First-principles data

Q: What does HSE03 give for Hf2S (dihafnium sulfide) [P63/mmc] (remark: without LO-TO splitting)?
A: The highest phonon wavenumber at q = 0 (without LO–TO splitting) is 323 cm-1.

Task: estimate the SevenNet-l3i5 (machine-learned potential) result for MoFe2AlN [P4/mmm] (remark: without LO-TO splitting).
Answer: highest phonon wavenumber at q = 0 (without LO–TO splitting) 598 cm-1

Task: estimate the PET-MAD-S 1.6+D3(BJ) (machine-learned potential) result for LuAsS2 [Cm] (remark: without LO-TO splitting).
Answer: highest phonon wavenumber at q = 0 (without LO–TO splitting) 369 cm-1

Q: What does rVV10 give for HfTi2S6 [P-31m] (ε_biax = -1.5% in the (0001) plane) (remark: without LO-TO splitting)?
A: The highest phonon wavenumber at q = 0 (without LO–TO splitting) is 341 cm-1.

Q: What does HISS give for B11 TiAg [P4/nmm] (+1.6% strain applied along the [110] axis) (remark: without LO-TO splitting)?
A: The highest phonon wavenumber at q = 0 (without LO–TO splitting) is 326 cm-1.

Task: estimate the PET-OMat-S (machine-learned potential) result for MoRh3Zn2 [P4/mmm] (remark: without LO-TO splitting).
Answer: highest phonon wavenumber at q = 0 (without LO–TO splitting) 234 cm-1

Q: What does HSE06 give for BeHg2Zn2Se5 [I-4m2] (+2.4% strain applied along the [100] axis) (remark: without LO-TO splitting)?
A: The highest phonon wavenumber at q = 0 (without LO–TO splitting) is 470 cm-1.

Q: What does PET-OMat-S (machine-learned potential) give for MgCd4Se2Te3 [R3m] (P = 4 GPa) (remark: without LO-TO splitting)?
A: The highest phonon wavenumber at q = 0 (without LO–TO splitting) is 294 cm-1.